DFT results

a-SiO$_{2}$ slab with 4.1 surface OH per nm², MoO2Cl2 adsorbed on a full inhibitor layer of CF3COOH (bound by CF3COOH + OH* → C2O2F3* + H2O; 3.4 per nm²), less one molecule per cell,, 1.45 nm² cell
functional: transition-state theory on r²SCAN+rVV10
remark: not checked against measurements; one patch of a glass that a learned potential made; the slab has a lower form; with estimated vibrations
activation energy for molecular desorption from the Arrhenius equation at 400 °C: 0.59 eV
log10(A$_{des}$ / s⁻¹) for molecular desorption at 400 °C: 16.4
log10 of the rate constant for non-dissociative desorption in s⁻¹ at 250 °C: 10.7
log10 of the rate constant for non-dissociative desorption in s⁻¹ at 400 °C: 12.0
log10 of the rate constant for non-dissociative desorption in s⁻¹ at 550 °C: 12.8